Calculated properties

## pristine Mo(110), surface Mo atom (bonded to 10 Mo, and to 2 C of the adsorbate; 0.1 Å below the adsorbate-free surface's top heavy atom) beside intact adsorbed Cr(CO)6, coverage 0.89 per nm²
r2SCAN+rVV10 results
shortest bond length Mo-Mo: 2.65 Å
longest bond length Mo-Mo: 3.21 Å
shortest bond length Mo-C (to the adsorbate): 2.13 Å
longest bond length Mo-C (to the adsorbate): 2.14 Å